Simulation summary

GLLB-SC predicts that BeLiAs (P4/nmm, No. 129) (+2% uniaxial strain along [100], other dimensions held) has an average electron effective mass of 0.34 m_0.
PBEsol+D3(BJ) gives InGaSe2 (P3m1) (+1.5% biaxial strain in the (0001) plane, other dimensions held) (remark: doubtful: the gap is so narrow that the bands may be inverted) an average electron effective mass of 0.07 m_0.
LDA gives ordered ScIn0.5Ga0.5S3 (Cm, No. 8) (-2% biaxial strain in the (001) plane) an average electron effective mass of 0.53 m_0.
revTPSS predicts that ordered Sr0.5Ca0.5S0.5Te0.5 (R3m, No. 160) has an average electron effective mass of 0.38 m_0.
PBEsol predicts that ordered Cd0.2Hg0.2Zn0.6Te (Cm, No. 8) (+1% uniaxial strain along [001]) has an average electron effective mass of 0.05 m_0.
PBEsol gives Mg3CdN2I2 (Cmm2) an average electron effective mass of 0.26 m_0.
PBE+D2 gives In2SeS (P-3m1) an average electron effective mass of 0.10 m_0.
r2SCAN gives Al3PAs2 (Cc, No. 9) (remark: doubtful) an average electron effective mass of 0.32 m_0.
PBE gives an isolated sheet of BiSb5Te9 (+2% uniaxial strain in its plane, at right angles to a shortest lattice vector, other dimensions held) an average electron effective mass of 0.09 m_0.
RPBE predicts that AlInMgO4 (R3m, No. 160) (at 1.5 GPa) has an average electron effective mass of 0.32 m_0.
r2SCAN predicts that PbCu2O2 (C2/c, No. 15) (-1.5% biaxial strain in the (010) plane) has an average electron effective mass of 0.41 m_0.
LDA predicts that ordered MoS0.5Se1.5 (P-6m2, No. 187) has an average electron effective mass of 0.67 m_0.
PBE+D3(BJ) gives ordered MoS1.75Se0.25 (P3m1, No. 156) an average electron effective mass of 0.65 m_0.
PBEsol predicts that NbBiCa2O6 (Amm2, No. 38) (remark: doubtful) has an average electron effective mass of 0.93 m_0.
revPBE+D3(BJ) predicts that GaPSe4 (I-4, No. 82) (-3.6% biaxial strain in the (001) plane, other dimensions held) (remark: doubtful: it relaxed to a cell whose proportions differ from the given one's by over 8%) has an average electron effective mass of 0.60 m_0.
PBEsol predicts that Al3GaIn2N6 (Cm, No. 8) (+1.6% uniaxial strain along [010], other dimensions held) has an average electron effective mass of 0.18 m_0.
PBE predicts that alpha-AlF3 (at 4 GPa) has an average electron effective mass of 0.54 m_0.
LDA predicts that Sc2Ge2Se5 (P-3m1) has an average electron effective mass of 0.23 m_0.
PBE predicts that an isolated sheet of ordered Mo0.5W0.5S2 (+3% uniaxial strain in its plane, at right angles to a shortest lattice vector) has an average electron effective mass of 0.37 m_0.
PBE gives ordered Ga0.2Al0.8Sb (R3m, No. 160) an average electron effective mass of 0.05 m_0.
PBE predicts that NbScPb2O6 (Amm2, No. 38) has an average electron effective mass of 1.12 m_0.
optB88-vdW gives Al3B5N8 (Cm, No. 8) (-2% uniaxial strain along [100]) an average electron effective mass of 0.42 m_0.
PBEsol+D3(BJ) gives In3P2As (Cc) (remark: doubtful: the gap is so narrow that the bands may be inverted) an average electron effective mass of 0.02 m_0.
WC gives CoVSi (F-43m, No. 216) (-1% biaxial strain in the (001) plane) (remark: doubtful) an average electron effective mass of 0.29 m_0.